First-principles data

Within r²SCAN, Gd2Cu2S5 (space group P42/m) is found to have an energy of formation of -1.31 eV/atom.
Within PBEsol0, tetragonal Bi1 O4 Y1 (space group I4_1/amd, no. 141) (ε_biax = -2.4% in the (001) plane) is found to have a calculated band gap of 3.06 eV.